monoclinic ZrO2 (P21/c), Ge on Zr's site next to Nb on Zr's site, charge 0, spin 1/2, about C1 symmetry, nucleus: O with 3 Zr at 2.10 to 2.22 Å, 2.42 Å from the atom with the most spin
functional: hybrid DFT (HSE06)
remark: this charge is never the stable one
PAW-sphere p spin population of the atom: 0.044 electrons